First-principles data

Calculations on CH3N(CH2)CH2* → CH3N(CH)CH2* + H* on the Al-terminated Ni2Al3(10-11) surface with harmonic transition-state theory on r2SCAN+rVV10//rev-vdW-DF2 (remark: the same calculation in rev-vdW-DF2 missed its lab check on barriers) yield a decadic logarithm of the forward rate coefficient in s⁻¹ at 200 °C of 1.1, a decadic logarithm of the forward rate coefficient in s⁻¹ at 300 °C of 3.4, a decadic logarithm of the forward rate coefficient in s⁻¹ at 400 °C of 5.0 and a log10 of the reverse rate constant in s⁻¹ at 300 °C, per site at unit coverages of 4.3.
Calculations on an O atom (bonded to 2 O) of intact adsorbed O3 on bare GaAs(110) (coverage 0.74 per nm²) with HSE06 ΔSCF on r2SCAN+rVV10 geometries (remark: its lab check passed, but had no case like this; at best metastable, as a reacted form is lower; a bond of the surface opens; less sure, as electrons probably drifted into a level that the hole pulls down) yield an O 1s binding energy (referenced to the vacuum level of the adsorbate-free surface, calibrated to one measured line) of 538.57 eV.
With ωB97M-V/SMD//B3LYP-D4, we obtain for the second intermediate in the aqueous cleavage of the Si-Ge bond of SiH(OH)2-GeH3 (a cluster model of SiGe) by F⁻ with NH4⁺ (3 further explicit waters, etchant at 1 mol/L, its parts already together, associative path; at this point: with the bond broken and a new group on the center) an intrinsic atomic orbital (IAO) charge on the Si center of 1.73 e, a q_IAO(leaving Ge) of -0.37 e and a Si-F Wiberg bond order (new bond) of 0.62.
With RPBE ΔSCF on r2SCAN+rVV10 geometries, we obtain for a C atom (in C7H9Ru; bonded to 3 H and C) of the adsorbed product of the step Ru(EtCp)2 → Ru(EtCp)* + EtCp* on Ir(111)-(2×2)-O (θ = 1/4, fcc sites) (areal coverage of 0.98 per square nanometer) (remark: its lab check passed, but had no case like this; the product may have lower forms) a binding energy of the C 1s photoemission line (zero at the Fermi level, calibrated using one measured line) of 284.75 eV.
Calculations on a Ga atom (bonded to 4 O; 3.90 Å from the defect) at an O vacancy with one H 3.7 Å away (charge -1; as H on metal; the missing O was bonded to 1 In and 2 Zn; the metals nearest to the vacant site are In at 1.7 Å, Zn at 1.8 Å, Zn at 1.9 Å, Zn at 2.5 Å and Zn at 3.2 Å) in low-density non-crystalline InGaZnO4 (mass density 5.24 g/cm³) with r2SCAN (remark: not checked against measurements; a learned potential made the glass; metals trap two of the electrons, and in HSE06 such forms are almost never as stable as charge +1; without the cell's charged background, about 0.2 eV higher per unit of positive charge; with the core hole its sign may differ) yield an initial-state contribution to the Ga 1s binding energy shift from the average over Ga atoms in the defect-free film of -0.08 eV and a ΔEB(Ga 1s, initial state) with respect to the same site in the defect-free cell of -0.03 eV.
With PBEsol on r2SCAN+rVV10 geometries, we obtain for a freestanding (001)-oriented rutile GeO2 (P42/mnm) film 10 cation layers thick (8 adsorbed H2O per face in a 2×2 cell (78 Å²)) (remark: not checked against measurements) a total energy referenced to the bulk P42/mnm rutile phase and isolated H2O molecules (T = 0 K) of -135.9 meV per cation.
With harmonic transition-state theory on RPBE//rev-vdW-DF2, we obtain for dissociation of adsorbed cyclo[CH(CH2CH3)CH2CH2CH2CH2] into cyclo[C(CH2CH3)CH2CH2CH2CH2]* and H* on Al/Ru-terminated RuAl(110) a log10 of the reverse rate constant in s⁻¹ at 300 °C, per site at unit coverages of 6.3 and a log10 of the probability of reaction per surface impingement from the gas at 300 °C of -16.8.
With HSE06, we obtain for interstitial Ag in α-Al2O3 [R-3c] (net spin 2 μB at charge +3 and 1 μB at charge +2) (remark: the same atoms are lower as another defect; such barriers missed their lab check, and real ones can be far lower) a hole capture barrier Eb (classical, CCD, initial charge state q = +2) of 0.00 eV and a Marcus hole-capture barrier, q = +2 of 0.00 eV.
Calculations on a Cl atom (bonded to P; one of 3 alike) of intact adsorbed PCl3 on Ru(0001) slab with an ordered (2×2) overlayer of O adatoms in threefold hcp positions (¼ monolayer) (areal coverage of 0.99 per square nanometer) with r2SCAN+rVV10 (remark: at best metastable, as a reacted form is lower) yield a bond distance R(Cl–P) of 2.06 Å and a vertical position with respect to the top non-H surface atom prior to adsorption of 2.1 Å.
With LC-ωPBE-D3(BJ)/SMD//B3LYP-D4 with no outer waters, we obtain for coordination of the H2PO4⁻ anion to [In(H2PO4)2(H2O)4]⁺ in water to yield neutral [In(H2PO4)3(H2O)3] and release one H2O (ligand, in any protonation state: phosphate) (remark: the same calculation in ωB97M-V/SMD missed its lab check; the method's mean absolute error on like measurements is 10.4 log units) a log K for binding at 25 °C of 10.1.
Calculations on the etch step (*N)2(*NH)SiH + HF(g) + HF(g) → (*N)2SiHF···*NH2 + HF(g) (HF adding across the Si-N back bond (to *NH), with a second HF as the proton's relay) on β-Si3N4(0001) with 6.0 Si-H and 6.0 NH per nm² (1.50 nm² surface cell) with HSE06-D3(BJ)//r2SCAN+rVV10 with a ωB97M-V cluster correction (remark: not checked against measurements) yield a co-adsorption energy of the two reactant molecules (negative if bound) of -0.86 eV, a reaction energy from separated reactants to separated products of 0.05 eV, a relative energy of the adsorbed product state (separated reactants = 0) of -0.44 eV and a desorption energy of the gas-phase product of 0.49 eV.
With HSE06, we obtain for H_i near the SiO2/Si-strained Si0.75Ge0.25(001) interface (d = 1.0 Å from interface 2 into a-SiO2, bonding: 1 O (q = +1), 1 Si (q = -1)) (remark: one site in one model; this method missed its lab check) an energy of the +1/-1 transition level relative to the valence-band edge of Si0.75Ge0.25 of 0.67 eV, an energy from the +1/-1 defect transition level up to the Si0.75Ge0.25 CBM of 0.25 eV, an Et − Ev (+1/-1), a-SiO2 of 4.99 eV and a CTL (+1/-1) depth below the a-SiO2 CBM of 2.48 eV.
With HSE06, we obtain for the Sn_Hf–Lu_Hf complex in baddeleyite-type HfO2 (charge 0, spin 1/2, about C1 symmetry, nucleus: O with 3 Hf at 2.15 to 2.21 Å and 1 O at 2.24 Å, with the most spin) a smallest-magnitude principal value of the ¹⁷O hyperfine tensor of 34.1 MHz, an intermediate-magnitude principal value of the ¹⁷O hyperfine tensor of 34.7 MHz, a ¹⁷O principal hyperfine coupling constant (largest in magnitude) of -241 MHz and an A_iso^core(¹⁷O) of 78.7 MHz.
Calculations on an O atom (bonded to 2 In and 2 Ga; to 1 In and 2 Ga without the defect; 3.56 Å from the defect) at an O vacancy holding one H (charge -1; as H on metal; the missing O was bonded to 3 In and 1 Ga; nearest metals Ga at 1.9 Å, In at 2.4 Å, In at 2.6 Å, In at 2.7 Å and In at 3.1 Å) in amorphous indium gallium oxide with an atomic In:Ga ratio of 1:1 with r2SCAN (remark: not checked against measurements; a learned potential made the glass; it may ionize in a larger cell; metals trap two of the electrons, and in HSE06 such forms are almost never as stable as charge +1; includes a lasting rearrangement of the glass; without the cell's charged background, about 0.2 eV higher per unit of positive charge; with the core hole its sign may differ) yield an initial-state contribution to the O 1s binding energy shift from the average over O atoms in the defect-free film of 0.74 eV and a ΔEB(O 1s, initial state) with respect to the same site in the defect-free cell of 0.73 eV.
Calculations on Sb solute in IrSi [Pnma] (chemical potentials bounded by the elemental phases or spontaneous vacancy formation, competing compounds not considered) with r2SCAN (remark: this method missed its lab check; this route is in doubt) yield an Ir-rich equilibrium activation enthalpy of diffusion via V_Si, with its most stable site as the zero of energy of 3.10 eV and an equilibrium activation energy for diffusion by the Si vacancy mechanism, relative to its most stable site (Si-rich limit) of 4.57 eV.
With r2SCAN+rVV10, we obtain for an antipolar Pbca ZrO2 (201) slab in vacuum (12 cation layers) (Miller indices referred to a 10.1 × 5.3 × 5.1 Å cell, clean surface) (remark: not checked against measurements; the k-mesh can miss a band edge) a depth of the bulk conduction band minimum below the mean vacuum level of the two faces of 1.96 eV.
With LAK on r2SCAN geometries, we obtain for an In atom (bonded to 6 O at 2.09 to 2.58 Å) in amorphous In-Ga-Zn-O (In:Ga:Zn = 3:1:1) (pristine structure from quench run 8) (remark: such values missed their lab check, which had only other elements; a learned potential made the glass) a ¹¹⁵In C_Q of 163 MHz.
With G0W0@ωB97X-D3(BJ)//ωB97X-D3(BJ), we obtain for gaseous TaOBr2 (name: dibromooxotantalum) (remark: not checked against measurements) a binding energy of the occupied level numbered 7 from the HOMO, degenerate sets counted once of 12.9 eV, a binding energy of the occupied level numbered 8 from the HOMO, degenerate sets counted once of 13.2 eV, a binding energy of the occupied level numbered 9 from the HOMO, degenerate sets counted once of 13.5 eV, a binding energy of the occupied level numbered 10 from the HOMO, degenerate sets counted once of 13.6 eV, a binding energy of the occupied level numbered 11 from the HOMO, degenerate sets counted once of 24.2 eV and a binding energy of the occupied level numbered 12 from the HOMO, degenerate sets counted once of 28.0 eV.
Calculations on an O atom (bonded to 4 In at 2.02 to 2.24 Å) in amorphous indium gallium oxide with an atomic In:Ga ratio of 3:1 (pristine structure from quench run 6) with LAK on r2SCAN geometries (remark: such values missed their lab check; a learned potential made the glass) yield a C_Q(¹⁷O) of -2.23 MHz.
Calculations on the W_Hf–Sc_Hf complex in ordered Hf0.5Zr0.5O2 [Pc] (polar orthorhombic phase, Hf and Zr in alternate (001) planes, charge 0, spin 1/2, about C1 symmetry, nucleus: Zr with 7 O at 2.03 to 2.25 Å, 3.47 Å from the atom with the most spin) with PBEsol on HSE06 geometries (remark: not checked against measurements) yield a CQ(⁹¹Zr) of 21.8 MHz.
With HSE06, we obtain for O on N's site next to S on N's site in wurtzite AlN [P63mc] (charge +1, spin 1/2, about C1 symmetry, nucleus: Al with 3 N at 1.88 to 1.91 Å and 1 O at 2.04 Å, 2.69 Å from the atom with the most spin) (remark: this charge is never the stable one; the isotropic part lacks core polarization) a principal ²⁷Al hyperfine coupling of smallest magnitude of 99.0 MHz, a ²⁷Al principal hyperfine constant Aii (middle in magnitude) of 99.7 MHz and an aluminum-27 A-tensor principal value with the largest magnitude of 148 MHz.
Calculations on an O atom (bonded to 2 In, 1 Ga and 1 Zn at 2.06 to 2.22 Å) in amorphous In-Ga-Zn-O (In:Ga:Zn = 2:3:1) (pristine structure from quench run 8) with LAK on r2SCAN geometries (remark: such values missed their lab check; a learned potential made the glass) yield a C_Q(¹⁷O) of -1.49 MHz.
With r2SCAN, we obtain for an O atom (bonded to 1 In, 1 Ga and 2 Zn; 3.68 Å from the defect) at an O vacancy holding two H (charge +2; as one H on metal and a hydroxyl; the missing O was bonded to 1 Ga and 2 Zn; nearest metals Ga at 1.9 Å, Zn at 2.0 Å, Zn at 2.5 Å, Ga at 3.3 Å and Zn at 3.4 Å) in amorphous In-Ga-Zn-O (In:Ga:Zn = 1:1:2) (remark: such values missed their lab check; a learned potential made the glass) a C_Q(¹⁷O) of 2.13 MHz and an electric-field-gradient (EFG) asymmetry η of 0.75.
With r2SCAN on r2SCAN+rVV10 geometries, we obtain for the reaction Si-H + H2S → Si-SH + H2 of one molecule with one Si-H bond in amorphous hydrogenated silicon carbide (a-SiC:H) containing 42 at.% hydrogen (Si40C44H60 model) (scissile bond 1.5 Å, one site picked for a low-lying TS, Si reaction center bound to 1 H and 3 C, departing H bound to 1 Si) (remark: the same calculation in r2SCAN+rVV10 missed its lab check on reaction energies; the glass is a bond-switching model) a net reaction energy (zero at infinitely separated molecule and glass, byproduct evolved as free gas, exothermic negative) of -0.23 eV.
With HSE06 ΔSCF on r2SCAN+rVV10 geometries, we obtain for a C atom (in C2H5S; bonded to 2 H, C and S) of reacted EtSH (split into C2H5S (on Si) and H (on C)) on bare 4H-SiC(11-20) (coverage 0.93 per nm²) (remark: its lab check passed, but had no case like this; other products may be lower) a C 1s binding energy (referenced to the vacuum level of the adsorbate-free surface, calibrated to one measured line) of 290.14 eV and a ΔBE(C 1s) vs. the substrate peak of 2.25 eV.
Calculations on O-site N near the a-Al2O3/a-InGaZnO4 interface (a-Al2O3 side, 1.4 Å from interface 2, site with 3 Al nearest neighbors) with HISS (remark: one site in one model; the same calculation in HSE06 missed its lab check) yield an effective correlation energy U_eff at charge state 0 of 1.86 eV.
With HSE06 on r2SCAN+rVV10 geometries, we obtain for wurtzite GaN alloyed with Zn and Hf at 8.33% and 8.33% of the cation sites, respectively ((0001) film, biaxial strain ε = -2%, one Ga40Zn4Hf4N48 quasirandom cell, lowest-lying unconstrained +P to −P path found, 48 f.u.) a computed band gap Eg (at the transition state) of 2.92 eV.
With HSE06, we obtain for V_O with 2 La replacing 2 adjacent Hf near the a-HfO2/a-SiO2 interface (distance from interface 1 into the amorphous HfO2: 2.7 Å) (remark: one site in one model; shallow levels aren't counted; includes a wider rearrangement of the stack) a stable charge state at the VBM of amorphous HfO2 of 2 e and a stable charge state with the Fermi level at the conduction band minimum of a-HfO2 of -2 e.
With r2SCAN+rVV10 on rev-vdW-DF2 geometries, we obtain for an ordered monolayer of the carboxylic acid C19H38O2 (R-COOH → RCOO* + H*, R = octadecyl, H* on a surface anion) on adsorbate-free RuO2(110) (remark: not checked against measurements; r2SCAN+rVV10's magnetism here may be an artefact; a small difference, which magnifies errors; at one density or more, not every molecule is bonded to the surface; at one density or more, protons moved, so the layer isn't quite the equation's product; at one density or more, without spin, though the layer may be magnetic) a ΔE_rxn per additional molecule for a coverage change from 3.40 to 5.10 nm⁻² (exothermic if negative) of -2.1 eV.
With r2SCAN, we obtain for GaSb [F-43m] (in shear on (110) along [1-10], other stresses relaxed) a lowest phonon frequency on a small supercell's q-grid at shear strain γ = 24.5% (zone-center acoustic modes omitted, negative for an unstable mode) of 1.44 THz.
With r2SCAN, we obtain for an O atom (bonded to 2 In and 1 Zn; 2.95 Å from the defect) at an O vacancy holding two H (charge +2; as one H on metal and a hydroxyl; the missing O was bonded to 2 In and 1 Ga; nearest metals Ga at 1.8 Å, In at 2.3 Å, In at 2.4 Å, Zn at 3.4 Å and Zn at 3.7 Å) in amorphous In-Ga-Zn-O (In:Ga:Zn = 5:1:6) (remark: such values missed their lab check; a learned potential made the glass; the sign means little, as η is near 1) a C_Q(¹⁷O) of 4.59 MHz and an electric-field-gradient (EFG) asymmetry η of 0.97.
Calculations on Hf0.5Zr0.5O2 + 6.25 at.% Sn (cation basis), orthorhombic Pbca, antipolar (in-plane lattice fixed to the polar phase's (001) plane at -2% biaxial strain, most stable orientation of this phase, one Hf15Zr15Sn2O64 special quasirandom structure) with r2SCAN+rVV10 (remark: not checked against measurements) yield a short lattice constant of the pseudocubic cell of 4.936 Å, an intermediate pseudocubic lattice constant of 5.150 Å and a longest edge of the pseudocubic cell of 5.240 Å.